DFT results

IGZO (InGaZnO$_4$) in #10, substitutional rhenium on the gallium site (Re$_\text{Ga}$), Ga and Zn ordered in rows, charge +1, spin 3/2, about C1 symmetry, nucleus: Re with 5 O at 1.92 to 2.09 Å, part of the defect and with the most spin by DD-PBE0 on HSE06 geometries (remark: transition-metal guests' couplings missed their lab check; the orbital term is left out, and may be large) -> anisotropic ¹⁸⁷Re hyperfine constant b (A∥ = a + 2b) -23.1 MHz